First-principles data

triclinic HfZr5S2Se10 (space group P1, no. 1) by HSE06+D3 → Zr3SSe5–Hf3SSe5 mixing energy (P31m endmembers as reference) 0.424 meV atom⁻¹